Calculated properties

r²SCAN predicts that BaHAsO4·H2O [Pbca] has a distance to the next valence band of 0.00 eV.
r²SCAN gives BaRhSn [P4/nmm, #129] an absorption of a small sphere in water (400 to 700 nm) of 22 μm²/μm³ and an absorption of a small sphere in water (700 to 1350 nm) of 5.1 μm²/μm³.
r²SCAN predicts that MgZrCo [Cmcm, #63] has a plasma frequency of 3.81 eV, a rms Fermi velocity of 4.05 ×10⁵ m/s, a resistivity times mean free path of 14.9 ×10⁻¹⁶ Ω m², a lowest plasma frequency of 2.02 eV, a highest plasma frequency of 4.49 eV and a resistivity times mean free path along best axis of 10.7 ×10⁻¹⁶ Ω m².
r2SCAN+rVV10 predicts that AgV4Te8 [F-43m] has a states at the Fermi level of 0.24 per eV per atom.